Simulation summary

Q: What does HSE give for cubic Ba2CaH6 (No. 225)?
A: The bulk modulus K is 26 GPa.

Q: What does r2SCAN+D3(BJ) give for K5H4F (R-3m)?
A: The V/N is 21 Å3/atom.

Q: What does GGA-PBEsol give for tetragonal Ca2YZn3 (No. 123)?
A: The ρλ along the c-axis is 14.91 10⁻¹⁶ Ω m², the Poisson's ratio νH in the Hill approximation is 0.254, the vL (polycrystal) is 4.252 km s⁻¹, the transverse sound velocity vt of the polycrystalline aggregate is 2.442 km s⁻¹ and the Debye characteristic temperature from elastic data is 284.3 K.

Q: What does HSE give for tetragonal CuAgZnSnS4 (No. 82)?
A: The V/N is 22 Å3/atom.

Q: What does r²SCAN give for rhombohedral Ga2In2AsSb3 (No. 160)?
A: The average DOS within approximately ±0.2 eV of the Fermi level is 0.054 states/eV per atom.

Task: estimate the HSE result for Li2ScTlS2Se2 (P1) (-0.75% uniaxial strain along [010]).
Answer: theoretical band-gap energy 2.5 eV

Task: estimate the MS2 result for cubic TaGe (No. 225).
Answer: ΔEf 0.1 eV atom⁻¹

Q: What does HSE06+D3(BJ) give for trigonal TaSnS3Te (No. 156)?
A: The average DOS within approximately ±0.2 eV of the Fermi level is 0.412 states/eV per atom.

Task: estimate the PET-MAD-S 1.6 (machine-learned potential) result for orthorhombic Ta6MoW3 (No. 38).
Answer: bulk modulus K 169 GPa

Task: estimate the DD-RSH-CAM result for monoclinic K2LaYO4 (No. 10) (+2.25% shear strain between [010] and [001]).
Answer: theoretical smallest direct gap 6.849 eV

Task: estimate the rVV10 result for monoclinic ScInS3 (No. 11) (-0.75% uniaxial strain along [010]) (remark: without LO-TO splitting).
Answer: ω_max(Γ) 357 cm^-1

Q: What does B1WC give for thortveitite (Sc2Si2O7) (C2/m) (+1% uniaxial strain along [001], other dimensions held)?
A: The theoretical smallest direct gap is 6.254 eV.

Q: What does HSEsol give for cubic Li3Sn (No. 225) (at 3 GPa)?
A: The theoretical band-gap energy is 0.0 eV.

Q: What does GGA-PBEsol give for hexagonal AgAl5 (No. 189)?
A: The bulk modulus K is 84 GPa.

Task: estimate the r²SCAN result for rhombohedral Ir3Au (No. 166) (-1% biaxial strain in the (0001) plane).
Answer: relative change in the (0001) interplanar spacing 0.773 %

Task: estimate the r²SCAN result for monoclinic HfSnO4 (No. 14).
Answer: bulk modulus K 221 GPa

Q: What does r2SCAN+D4 give for rhombohedral Ga7PAs6 (No. 160)?
A: The V/N is 22 Å3/atom.

Q: What does r²SCAN give for tetragonal AuGa2AlAs4 (No. 121)?
A: The theoretical band-gap energy is 0.0 eV.

Task: estimate the HSE result for MgCd4Se5 (R3m) (-2.4% biaxial strain in the (0001) plane).
Answer: theoretical smallest direct gap 1.696 eV, E_strain 9.198 meV atom⁻¹ and mean in-plane stress (negative in compression) -2.186 GPa

Q: What does HSE give for monoclinic Ba2CdB2O6 (No. 12) (+1% uniaxial strain along [010])?
A: The theoretical smallest direct gap is 5.067 eV.

Task: estimate the GGA-PBEsol result for cubic Ba2AuSb (No. 225) (+1.5% biaxial strain in the (001) plane).
Answer: E_strain 3.267 meV atom⁻¹ and mean in-plane stress (negative in compression) 1.110 GPa

Task: estimate the LDA (VWN) result for gallium antimonide (GaSb).
Answer: theoretical band-gap energy 0.0 eV
Experiment gives it a band gap of 0.67 eV (zincblende, 300 K).

Q: What does r²SCAN give for monoclinic PbCd2SeTe2 (No. 8)?
A: The minimum first-shell coordination distance d_min of Te is 2.840 angstrom and the maximum first-shell bond length around tellurium is 3.103 angstrom.

Q: What does rVV10 give for triclinic CuAlCOCl4 (No. 2) (+0.5% uniaxial strain along [100]) (remark: without LO-TO splitting)?
A: The ω_max(Γ) is 2078 cm^-1.

Task: estimate the HSE result for Zr2CoNi (P21/m) (at 12 GPa).
Answer: V/N 15 Å3/atom

Task: estimate the TASK result for PdGa2S4 (C2/m).
Answer: average DOS within approximately ±0.2 eV of the Fermi level 0.499 states/eV per atom

Task: estimate the PET-MAD-S 1.6 (machine-learned potential) result for β-zirconium molybdate (-2% uniaxial strain along [100]).
Answer: E_strain 1.426 meV atom⁻¹ and uniaxial stress σ (positive in tension) -1.605 GPa

Q: What does LAK give for rhombohedral V3Mo3Si2 (No. 155)?
A: The average DOS within approximately ±0.2 eV of the Fermi level is 0.392 states/eV per atom.

Task: estimate the PBEsol+D3(BJ) result for tetragonal Ba2HfSe4 (No. 139) (+0.5% biaxial strain in the (001) plane).
Answer: V/N 29 Å3/atom

Q: What does GGA-PBEsol give for tetragonal LiAgIn2S4 (No. 82) (on the lattice of LiAgGa2S4) (remark: without LO-TO splitting)?
A: The ω_max(Γ) is 499 cm^-1.

Task: estimate the r²SCAN result for trigonal SrCaAu2Ga2 (No. 164) (remark: without LO-TO splitting).
Answer: ω_max(Γ) 205 cm^-1

Task: estimate the GGA-PBEsol result for LiTlSSe (Cc).
Answer: hole eff. mass (directional harmonic avg.) 0.392 m_e, Hill-averaged shear modulus GH 12.76 GPa, Young's modulus (Voigt–Reuss–Hill average) 33.90 GPa, Poisson's ratio νH in the Hill approximation 0.328, vL (polycrystal) 3.050 km s⁻¹ and transverse sound velocity vt of the polycrystalline aggregate 1.542 km s⁻¹